Computed values

| compound | space group | case | functional | remark | result |
|---|---|---|---|---|---|
| Al2Pd5La | No. 139 | (100) surface, 4.2-Å-thick slab | DFT-PBEsol | doubtful | density of states N(E) averaged over approximately EF ± 0.2 eV 0.547 states/eV per atom |
| AlIn2Zr3 | No. 123 | - | HISS | - | calculated band gap Eg 0.00 eV |
| Ni2Ti2HfSi3 | No. 6 | Cu dopant on a Ni site (5-fold site), on 1 of 8 sublattice sites | DFT-PBEsol | - | density of states N(E) averaged over approximately EF ± 0.4 eV 0.817 states/eV per atom |
| AgAu5Pd6 | No. 10 | - | PET-MAD-S 1.6 (machine-learned potential) | without LO-TO splitting | maximum zone-center phonon frequency (no LO-TO splitting) 185 cm-1 |